Computed values

[r2SCAN] cubic perovskite CaZrO3 (remark: doubtful): harmonic mean of the directional hole effective masses = 1.299 m₀